{"compound": "non-polar orthorhombic (Pbcn) HfO2 with Ca on 3.12% of the cation sites and Ta on 6.25% of the cation sites", "system": "stress-free, one quasi-random Hf29Ta2CaO64 cell", "method": "r2SCAN+rVV10", "remark": "not checked against measurements", "theoretical band gap (counting any defect levels) [eV]": 4.73}
{"compound": "bilayer of GaSe-type Ga2SeTe (Se-Ga-Ga-Te from the bottom) on ZrSe2 in AbC BccB stacking", "system": "stacking order: bottom → top, anions: uppercase, in-plane lattices: strained to match", "method": "r2SCAN+rVV10", "remark": "not checked against measurements", "theoretical band gap [eV]": 0.35}
{"compound": "vacancy-compensated La-doped Pca2₁ HfO2, La on 6.25% of cation sites and vacancies on 1.56% of O sites", "system": "(001) epitaxial film, +1% biaxial strain, alloy modeled by one Hf30La2O63 SQS, polarization reversal of 32 formula units along the lowest path found without constraints", "method": "HSE06 on r2SCAN+rVV10 geometries", "theoretical band gap (at the transition state) [eV]": 5.47}
{"compound": "vacancy-compensated Zn-doped Pca2₁ ZrO2, Zn on 3.12% of cation sites and vacancies on 1.56% of O sites", "system": "(001) epitaxial film, biaxial strain of -2%, alloy modelled by one Zr31ZnO63 SQS, spatially uniform switching by oxygen transit through the metal planes, via Pbcm", "method": "HSE06 on r2SCAN+rVV10 geometries", "theoretical band gap (at the transition state) [eV]": 4.91}
{"compound": "bilayer of GaSe-type Ga2SSe (S-Ga-Ga-Se from the bottom) on ZrS2 in AbC BaaB stacking", "system": "stacking order: bottom → top, anions: uppercase, in-plane lattices: strained to match", "method": "HSE06 on r2SCAN+rVV10 geometries", "remark": "not checked against measurements", "theoretical band gap [eV]": 1.43}
{"compound": "a bilayer of GaSe-type Ga2SeTe (Se-Ga-Ga-Te from the bottom) on SnSe2 in AbC BaaB stacking", "system": "sites lettered from the bottom, anions in capitals, strained to a common lattice", "method": "HSE06 on r2SCAN+rVV10 geometries", "remark": "not checked against measurements", "theoretical band gap [eV]": 0.54}
{"compound": "Zn0.67Mg0.33O in the flat-layer P6_3/mmc-type hexagonal structure (planarity imposed), 4.17% of cation sites occupied by Sr", "system": "0 GPa, Zn30Mg16Sr2O48 quasirandom supercell, single configuration", "method": "HSE06 on r2SCAN+rVV10 geometries", "remark": "this method missed its lab check", "theoretical band gap (counting any defect levels) [eV]": 3.18}
{"compound": "wurtzite GaN with Ca on 16.7% of the cation sites and Hf on 16.7% of the cation sites", "system": "(0001) film at 0% biaxial strain, one quasi-random Ga32Ca8Hf8N48 cell, uniform polarization reversal through the layered hexagonal structure", "method": "HSE06 on r2SCAN+rVV10 geometries", "theoretical band gap (at the transition state) [eV]": 2.62}
{"compound": "sphalerite-type GaN with Mg and Ge occupying 4.17% and 4.17% of the cation sublattice, respectively", "system": "0 GPa, Ga44Mg2Ge2N48 quasirandom supercell, single configuration", "method": "DFT-PBEsol", "remark": "the same calculation in HSE06 missed its lab check", "theoretical band gap (counting any defect levels) [eV]": 1.38}
{"compound": "Pca2₁ ZrO2 with Ce on 12.5% of cation sites, the dopants filling neighbouring cation planes one after another along a", "system": "unstrained Zr28Ce4O64 supercell", "method": "DFT-HSE06", "remark": "not checked against measurements", "theoretical band gap (counting any defect levels) [eV]": 3.98}
{"compound": "(Sr, Ge)-codoped w-GaN with Sr on 16.7% and Ge on 16.7% of cation sites", "system": "no applied stress, one quasirandom Ga32Sr8Ge8N48 supercell, single-domain homogeneous reversal by way of the h-BN-type structure", "method": "HSE06 on r2SCAN+rVV10 geometries", "theoretical band gap (at the transition state) [eV]": 1.63}
{"compound": "Al,H-codoped polar orthorhombic ZrO2 (Pca2₁) with Al on 6.25% of cation sites and H on 3.12% of anion sites", "system": "zero stress, single Zr30Al2O62H2 SQS, lowest-energy unconstrained switching path found, 32 f.u. reversed", "method": "HSE06 on r2SCAN+rVV10 geometries", "theoretical band gap (at the transition state) [eV]": 5.34}
{"compound": "vacancy-compensated Er-doped Pca2₁ HfO2, Er on 6.25% of cation sites and vacancies on 1.56% of O sites", "system": "(001) epitaxial film, biaxial strain of 0%, alloy modelled by one Hf30Er2O63 SQS, spatially uniform switching by oxygen transit through the metal planes, via Pbcm", "method": "HSE06 on r2SCAN+rVV10 geometries", "remark": "4f levels left out", "theoretical band gap (at the transition state) [eV]": 4.82}
{"compound": "(Mg, Mo)-codoped w-GaN with Mg on 25% and Mo on 8.33% of cation sites", "system": "zero stress, single Ga32Mg12Mo4N48 SQS, lowest-energy unconstrained switching path found, 48 f.u. reversed", "method": "HSE06 on r2SCAN+rVV10 geometries", "theoretical band gap (at the transition state) [eV]": 1.28}
{"compound": "(Y, H)-codoped ZrO2 in the antipolar Pbca structure (6.25% cation and 3.12% anion substitution, respectively)", "system": "0 GPa, Zr30Y2O62H2 quasirandom supercell, single configuration", "method": "DFT-PBEsol", "remark": "not checked against measurements", "theoretical band gap (counting any defect levels) [eV]": 3.74}
{"compound": "polar o-HfO2 co-doped on the cation sublattice with La (6.25%) and Ta (6.25%)", "system": "in-plane lattice fixed to the polar phase's (001) plane at 0% biaxial strain, most stable orientation of this phase, one Hf28La2Ta2O64 special quasirandom structure", "method": "DFT (LDA)", "remark": "not checked against measurements", "theoretical band gap (counting any defect levels) [eV]": 3.66}
{"compound": "(Ca, Zr)-codoped w-AlN with Ca on 8.33% and Zr on 8.33% of cation sites", "system": "(0001) epitaxial film, -2% biaxial strain, alloy modeled by one Al40Ca4Zr4N48 SQS, polarization reversal of 48 formula units along the lowest path found without constraints", "method": "HSE06 on r2SCAN+rVV10 geometries", "theoretical band gap (at the transition state) [eV]": 3.74}
{"compound": "magnesium-doped Hf0.25Zr0.75O2, monoclinic P21/c polymorph, 6.25% cation-site substitution, 3.12% of O sites vacant as compensation", "system": "0 GPa, Zr23Hf7Mg2O62 quasirandom supercell, single configuration", "method": "HSE06 on r2SCAN+rVV10 geometries", "remark": "not checked against measurements", "theoretical band gap (counting any defect levels) [eV]": 5.15}
{"compound": "monolayer NbOFCl in the NbOI2 structure, F on the upper side and Cl on the lower side", "system": "relaxed from a polar initial structure", "method": "DFT-r2SCAN", "remark": "not checked against measurements; another form is lower than the polar one", "theoretical band gap [eV]": 0.79}
{"compound": "terbium-doped ZrO2, monoclinic P21/c polymorph, 18.8% cation-site substitution, 4.69% of O sites vacant as compensation", "system": "0 GPa, Zr26Tb6O61 quasirandom supercell, single configuration", "method": "HSE06 on r2SCAN+rVV10 geometries", "remark": "not checked against measurements; 4f levels left out", "theoretical band gap (counting any defect levels) [eV]": 5.17}
{"compound": "CaTiO3-based perovskite alloy with 2 Ba on the Ca sublattice and 2 Hf on the Ti sublattice per 8 formula units", "system": "single special quasirandom structure, fully relaxed (zero stress), SG Cc", "method": "DD-PBE0 on r2SCAN+rVV10 geometries", "remark": "not checked against measurements", "theoretical band gap [eV]": 4.36}
{"compound": "polar orthorhombic (Pca21) Hf0.5Zr0.5O2 with Y on 6.25% of the cation sites and Ta on 6.25% of the cation sites", "system": "(001) film at +2% biaxial strain, one quasi-random Hf14Zr14Y2Ta2O64 cell, uniform polarization reversal with oxygen crossing the cation planes, through Pbcm", "method": "HSE06 on r2SCAN+rVV10 geometries", "theoretical band gap (at the transition state) [eV]": 5.00}
{"compound": "4L GaSe (AbbA/BaaB/AccA/CaaC)", "system": "site order: bottom to top, uppercase = anion", "method": "rev-vdW-DF2", "remark": "not checked against measurements", "theoretical band gap [eV]": 1.04}
{"compound": "layered hexagonal AlN co-doped with 4.17 cat% In and 4.17 cat% Y, held flat", "system": "0 GPa, Al44In2Y2N48 quasirandom supercell, single configuration", "method": "HSE06 on r2SCAN+rVV10 geometries", "remark": "this method missed its lab check", "theoretical band gap (counting any defect levels) [eV]": 4.04}